GGA-PBE gives monoclinic intermetallic RuNiCu₂ (#8) (-2% biaxial strain parallel to (100)) a volume of 12.0 Å³ per atom.
r2SCAN meta-GGA gives rhombohedral AuRuC₂O₆ (#148) (remark: doubtful: it includes the strain energy of another functional's geometry) a formation energy of -0.90 eV per atom.
DFT-LDA predicts that monoclinic intermetallic TaMo₅ (#10) (+3% axial strain in the [010] direction) has a longest distance from Mo to its first shell of neighbours of 3.168 Å and a mean transverse strain of -0.911 %.
PET-OMat-S (machine-learned potential) gives trigonal hafnium titanium nitride (HfTi₂N₃) (#164) (-1.5% axial strain in the [0001] direction) a volume of 10.3 Å³ per atom.
r2SCAN+rVV10 predicts that trigonal intermetallic CoCu₅Sn₆ (#164) (remark: doubtful: it includes the strain energy of another functional's geometry) has a formation energy of 0.01 eV per atom.
GGA-PBE gives PbGeSTe (R3m) an electron effective mass of 0.15 electron masses.
revTPSS gives monoclinic ordered Hf₀.₂₅Ti₀.₇₅N (#12) (+3% biaxial strain parallel to (001)) a density of states within about 0.2 eV of the Fermi level of 0.456 states/eV per atom.
r2SCAN meta-GGA predicts that a sheet of WMoS4 (+2% biaxial strain in its plane) has an electron affinity of 4.59 eV.
r2SCAN meta-GGA gives triclinic lithium titanium chromium oxide (Li₄Ti₃Cr₂O₁₂) (#2) a largest spin moment on one atom of 2.110 μB.
GGA-PBEsol predicts that hexagonal intermetallic BaPtAl (#187) has a density of states within about 0.2 eV of the Fermi level of 0.878 states/eV per atom.
AM05 gives tetragonal ordered Li₀.₅Cs₀.₅Br (#123) (remark: doubtful: it includes the strain energy of another functional's geometry) a formation energy of -1.65 eV per atom.
GGA-PBE gives orthorhombic ZrSi₅C₄Ge₂ (#25) a formation energy of 0.17 eV per atom.